First-principles data

[DFT-r2SCAN] FeCu6Zn3 (space group P21/m): atomic volume = 12 A^3/atom